{"compound": "Cs₂SeI₄", "space_group": "#139", "system": "-1.2% (001) biaxial strain", "method": "r2SCAN", "computed energy band gap [eV]": 1.75}
{"compound": "VZr₂C₃", "space_group": "#71", "system": "lattice fixed to that of Zr₂TiC₃", "method": "HISS", "computed energy band gap [eV]": 0.00}
{"compound": "Ti2Ag2InGa", "space_group": "P-6m2", "method": "rVV10", "computed energy band gap [eV]": 0.00}
{"compound": "NiLaN₂", "space_group": "#123", "method": "HSE03", "computed energy band gap [eV]": 0.00}
{"compound": "AuKS", "space_group": "#63", "method": "evGW0@PBEsol", "computed energy band gap [eV]": 3.27}
{"compound": "AuCsS₂", "space_group": "#127", "method": "HSE06", "computed energy band gap [eV]": 2.02}
{"compound": "zincblende beryllium selenide", "system": "at a pressure of 20 GPa", "method": "DSH", "computed energy band gap [eV]": 3.54, "experimental value": "BeSe (F-43m) at ambient pressure: band gap = 4.2 eV"}
{"compound": "Al₄As₃Bi", "space_group": "#215", "system": "lattice fixed to that of Ga₄As₃Bi", "method": "LDA", "computed energy band gap [eV]": 0.31}
{"compound": "Ta3RuVN5", "space_group": "P3m1", "method": "HSE06", "computed energy band gap [eV]": 0.00}
{"compound": "HgMg₅O₆", "space_group": "#10", "method": "HSE06", "computed energy band gap [eV]": 2.96}
{"compound": "ordered Ge₀.₂₅Si₀.₇₅O₂", "space_group": "#10", "method": "DD-PBE0", "computed energy band gap [eV]": 7.13}
{"compound": "KClF₆", "space_group": "#148", "method": "HSE06", "computed energy band gap [eV]": 4.45}
{"compound": "InGa5N6", "space_group": "P3m1", "method": "r2SCANh", "computed energy band gap [eV]": 1.87}
{"compound": "Ba2ScO3", "space_group": "Immm", "system": "+0.75% uniaxial strain along [001]", "method": "HSE06", "computed energy band gap [eV]": 0.00}
{"compound": "AgAuMg₂", "space_group": "#119", "method": "HSE06", "computed energy band gap [eV]": 0.00}
{"compound": "Sr₃BaSbBr₅", "space_group": "#44", "method": "DSH", "computed energy band gap [eV]": 2.96}
{"compound": "In₄NPAs₂", "space_group": "#156", "system": "-1.5% (101̄0) biaxial strain", "method": "PBEsol", "computed energy band gap [eV]": 0.00}
{"compound": "ScGa2N3", "space_group": "Imm2", "method": "vdW-DF", "computed energy band gap [eV]": 2.59}
{"compound": "Cs2AgTlCl5F", "space_group": "I4mm", "method": "GW (G0W0 from HSE06)", "computed energy band gap [eV]": 1.86}
{"compound": "K2TlAsBr6", "space_group": "R3", "system": "on the lattice of K2TlAsCl6", "method": "DSH", "computed energy band gap [eV]": 2.06}
{"compound": "cadmium orthosilicate", "space_group": "#139", "method": "HISS", "computed energy band gap [eV]": 3.57}
{"compound": "RuPbTeO₆", "space_group": "#149", "system": "(0001) biaxial strain, ε_∥ = +2%, ε_⊥ = 0", "method": "HSE06", "computed energy band gap [eV]": 1.82}
{"compound": "Cd4S3Te", "space_group": "Cm", "system": "-1.5% uniaxial strain along [100], other dimensions held", "method": "PBEsol", "computed energy band gap [eV]": 0.41}
{"compound": "ordered In₀.₆Ga₀.₄As₀.₂Sb₀.₈", "space_group": "#160", "system": "uniaxial [0001] strain of -2.25%", "method": "PBEsol", "computed energy band gap [eV]": 0.00}
{"compound": "CuTi₄C₂Sb", "space_group": "#187", "method": "r2SCAN", "computed energy band gap [eV]": 0.00}
{"compound": "AlCaAgTe₃", "space_group": "#1", "method": "PBEsol", "computed energy band gap [eV]": 1.04}
{"compound": "LaRa₂SbO₆", "space_group": "#148", "system": "uniaxial [112̄0] strain of +0.75%", "method": "HSE06", "computed energy band gap [eV]": 5.55}
{"compound": "Pb4CdSe5", "space_group": "R-3m", "method": "LDA", "computed energy band gap [eV]": 0.17}
{"compound": "ZrCdNa₂O₄", "space_group": "#82", "method": "DD-r2SCANH", "computed energy band gap [eV]": 5.72}
{"compound": "Rb2ZrBr5I", "space_group": "I4mm", "method": "HSE06", "computed energy band gap [eV]": 3.39}
{"compound": "ordered GeS₁.₅Te₀.₅", "space_group": "#6", "system": "lattice fixed to that of Hf₂S₃Te", "method": "HSEsol", "computed energy band gap [eV]": 0.00}
{"compound": "GaScCa", "space_group": "#129", "method": "r2SCAN", "computed energy band gap [eV]": 0.00}